{"formula": "BaAu2F12", "sg": "P-4m2", "xc": "HSE06+D3", "computed band-gap energy [eV]": 4.1}